Computed values

[optB88-vdW] MoRu2 (No. 139): density of states N(E) averaged over approximately EF ± 0.2 eV = 1.293 states/eV per atom, average vF = 4.289 10⁵ m/s
[rev-vdW-DF2+SOC] AsCo3Te4 (No. 121): net spin moment = 0.51 Bohr magnetons per atom
[HISS] rock-salt gallium phosphide (No. 225): density of states N(E) averaged over approximately EF ± 0.2 eV = 0.435 states/eV per atom, average vF = 8.712 10⁵ m/s
[PBEsol] GaLaN5Sc3 (No. 160), in the YSc3GaN5 lattice: density of states N(E) averaged over approximately EF ± 0.2 eV = 0.045 states/eV per atom
[HISS+SOC] Ag2BaSe3Sr (No. 8): computed energy band gap = 2.18 eV
[PBEsol] Na5LiTePo2 (Imm2): static εr = 9.2
[PET-OMAD-S (machine-learned potential)] Sn3Pb3S2Se4 (C2): Debye temperature from elastic constants = 200.2 K
[PBEsol] Cu3Nb (No. 194): mean atomic volume = 13.1 A^3/atom
[HSE06] Sc3Ir2Ga (P4/mmm): lowest zone-center optical phonon frequency (negative if imaginary) = 88.92 cm⁻¹
[HSEsol] AlBN2 (P3m1), -1% biaxial strain in the (0001) plane: computed energy band gap = 5.33 eV
[r2SCAN] BaBr5SbSr3 (No. 44), -2.4% isotropic strain within the (010) plane (remark: without LO-TO splitting): highest phonon wavenumber at q = 0 (without LO–TO splitting) = 166 cm⁻¹
[WC] GeMn5 (No. 65) (remark: doubtful): net spin moment = 0.50 Bohr magnetons per atom
[LDA] BiFS (No. 186): mean atomic volume = 20.6 A^3/atom
[PBEsol] OZr2 (No. 164) (remark: without LO-TO splitting): highest phonon wavenumber at q = 0 (without LO–TO splitting) = 407 cm⁻¹
[TM] FeB-type manganese monoboride (No. 62), +2% isotropic strain within the (100) plane: net spin moment = 0.97 Bohr magnetons per atom; vs experiment: unstrained MnB (Pnma): saturation moment per atom = 0.96 μB
[PBEsol] Lu3ScTe3O4 (Amm2): lowest zone-center optical phonon frequency (negative if imaginary) = 18.54 cm⁻¹